DFT results

r²SCANh gives Pb4Sn2SeTe5 [P3m1] a calculated direct band gap of 0.876 eV.